DFT results

When Al at the Σ5 CSL twist boundary on the (001) plane of fcc Ir (substitutional solute on the Ir site, 2.71 atoms nm⁻²) is calculated with DFT (r2SCAN), the nearest-neighbour Al–Ir spacing (minimum) is 2.47 angstrom, the net atomic charge of the Al solute from Bader analysis is 2.25 e and the normal expansion relative to the clean grain boundary is -0.03 angstrom.